Computed values

* BTe [Fmm2], shear strain of +1.12% between the [010] and [100] directions: DFT-HSE06 (remark: doubtful) CBM effective mass 0.36 m0
* RbNa2TcO4 [I-4]: DFT-PBEsol CBM effective mass 2.75 m0
* Cd6Zn2S7Se [P3m1]: TASK CBM effective mass 0.21 m0
* CsRbPdC2 (cesium rubidium palladium carbide) [P3m1]: MS0 CBM effective mass 0.52 m0